[r2SCAN] tetragonal Mg₄GeSi (space group P4/mmm): Bader volume averaged over Mg sites = 7.2 Å3, Bader volume averaged over Ge sites = 49.6 Å3, Bader volume averaged over Si sites = 49.7 Å3